Calculated properties

compound; symmetry; system; method; remark; result
In-Ga-Zn oxide (amorphous, 10:1:1 metal atomic ratio); -; "O atom (neighbours Ga at 1.88 Å (which has 4 O), In at 2.14 Å (5 O), In at 2.19 Å (6 O), In at 2.28 Å (5 O); 2.76 Å from the defect) at interstitial H (charge -1; as H on metal; nearest metals In at 1.8 Å, In at 2.1 Å, In at 2.9 Å, In at 2.9 Å and In at 3.2 Å)"; r²SCAN ΔSCF; "not checked against measurements; a learned potential made the glass; usually not the lowest form at this charge; without the cell's charged background, about 0.2 eV higher per unit of positive charge"; oxygen 1s core-level binding energy minus its mean value in the film without defects 0.77 eV
ZnInGaO4; R3m; Rh on Zn's site, in the growth that favours it most, with chemical potentials relative to the elements of 0 eV for Rh and -1.7 eV for Zn; r²SCAN with HSE06 band edges; "the defect may not keep this charge in a larger cell; not checked against measurements"; charge-state -1 formation energy (E_F at the VB maximum) 6.10 eV
2×1-reconstructed (100) face of silicon with one hydrogen atom chemisorbed on every dimer atom; -; gain peak (mostly the C-H stretch of CH bonded to two C and Hf) in the infrared difference spectrum (after less before, reacting groups only, field normal to the surface, 20 cm-1 line width) of the step Si-H* + HfCp(NMe2)3 → Si-Hf(C5H5)(NMe2)2* + HNMe2, A_cell = 1.2 nm²; r²SCAN+rVV10; the product may have lower forms; ν̃_harm 3225 cm⁻¹
bilayer of H-WSTe (Te-W-S from the bottom) on WSe2 in AbA BcB stacking; -; stacking order: bottom → top, anions: uppercase, in-plane lattices: strained to match; LDA; not checked against measurements; "interlayer spacing d (between the facing atomic planes) 3.329 Å; ΔV (top vacuum − bottom vacuum) -1300.1 mV; interlayer shear frequency ω_S in the rigid-layer model 14.1 cm⁻¹; rigid-layer breathing mode frequency 24.4 cm⁻¹"
ionizing electron–S(OH)2 collision in the gas phase that yields the S(OH) cation, a neutral OH fragment and 2 free electrons; -; -; ωB97M-V//ωB97X-D3(BJ); not checked against measurements; 0 K thermochemical threshold energy 12.60 eV
reaction Ti(N(CH3)2)2(NH2)* → Ti(N(CH3)2)2* + NH2* on N/Ti-terminated TiN(100); -; -; harmonic transition-state theory on r²SCAN+rVV10//rev-vdW-DF2; the same calculation in rev-vdW-DF2 missed its lab check on barriers; "log10(k_1/s⁻¹), forward step, T = 200 °C -2.1; log10(k_1/s⁻¹), forward step, T = 300 °C 0.4; log10(k_1/s⁻¹), forward step, T = 400 °C 2.1; log₁₀(k_−1/s⁻¹), reverse step, per site with θ = 1 for each reacting adsorbate, T = 300 °C 8.2"
quartz (SiO2); No. 154; As–N complex (As(Si)–N(O)), charge +1, spin 1/2, about C1 symmetry, nucleus: N with 1 As at 1.76 Å and 1 Si at 1.76 Å, part of the defect and with the most spin; HSE06; -; "principal component of A(¹⁴N) with the smallest absolute value -14.6 MHz; ¹⁴N principal hyperfine coupling constant (middle by magnitude) -15.4 MHz; largest-magnitude principal component of the nitrogen-14 hyperfine interaction 108 MHz; part of the ¹⁴N hyperfine constant a_iso due to core-electron spin polarization -40.9 MHz"
two-atom system of uncharged N and Xe in free space; -; most stable electronic state found, E = 0 for the dissociated atoms; scalar-relativistic LDA; not checked against measurements; "interaction potential at an internuclear distance of 1.1 Å 44.32 eV; interaction potential at an internuclear distance of 1.2 Å 27.17 eV; interaction potential at an internuclear distance of 1.3 Å 16.49 eV; interaction potential at an internuclear distance of 1.4 Å 9.940 eV; interaction potential at an internuclear distance of 1.5 Å 5.980 eV; interaction potential at an internuclear distance of 1.6 Å 3.630 eV"
pristine m-WO3(001); -; ordered monolayer of the alcohol C4H10O (R-OH → RO* + H*, R = butyl, H* on a surface anion), molecular coverage 3.69 nm⁻², 2 per periodic cell; rev-vdW-DF2; "this kind of calculation missed its lab check; protons moved, so the layer isn't quite the equation's product"; monolayer thickness (top atom of the uncoated surface to top atom of the molecules, excluding H) 3.4 Å
reaction Ru(EtCp)(dmpd)(g) + chd(g) → Ru(s) + cyclo[C(CHCH3)CHCHCHCH](g) + cyclo[CH2CH2CH2CH2CHCH](g) + 2 CH3CCH(g) + 1/2 C2H4(g); -; chd: 1,3-cyclohexadiene, dmpd: 2,4-dimethylpentadienyl; CCSD(T) with measured sublimation enthalpies; -; reaction enthalpy ΔH at T = 298 K 3.58 eV
In-Ga-Zn oxide (amorphous, 3:1:2 metal atomic ratio); -; "In atom (bonded to 5 O; 3.62 Å from the defect) at an O vacancy (charge +2; the missing O was bonded to 4 In; nearest metals In at 2.0 Å, In at 2.3 Å, In at 2.4 Å, In at 2.4 Å and Ga at 3.3 Å)"; HSE06 on r²SCAN geometries; "such values missed their lab check, which had only other elements; a learned potential made the glass; includes a lasting rearrangement of the glass"; ¹¹⁵In C_Q -91 MHz
thermally activated (plasma-free) ALD of RhAl on RhAl(110) exposing both Al and Rh, half-cycles in the order Rh(CH2CHCH2)3, Al(C2H5)3; -; doses: 10 Pa for 2 s then 100 Pa for 10 s, with 5 s purges; a mean-field microkinetic model on rev-vdW-DF2 (worse than guessing on published processes); "this model missed its lab check; the model has no sink for the precursor's carbon, so any that stays limits growth; no growth of RhAl, with solid C favoured; that may be false, as this functional puts deposition too far uphill; not yet steady"; "net Al GPC at 300 °C 0.046 atoms/nm²; net Rh GPC at 300 °C 0.00 atoms/nm²"